First-principles data

At the GGA-PBE level, the (010) surface of CrB-type YGe [Cmcm] (21.5 Å film) shows a D(E) averaged from about 0.2 eV below to about 0.2 eV above E_F of 0.545 states/eV per atom.
According to GGA-PBE, the NbRu3Al2(10-10) surface [P-3m1] (11.3 Å thick) has a D(E) averaged from about 0.2 eV below to about 0.2 eV above E_F of 0.601 states/eV per atom.